v2-sregTM run on Ni1 Pd1 Sn2 (P4mm), +3% (001) biaxial strain finished: density of states within about 0.2 eV of the Fermi energy = 0.422 states/eV per atom, mean magnitude of the group velocity on the Fermi surface = 5.613 10⁵ m/s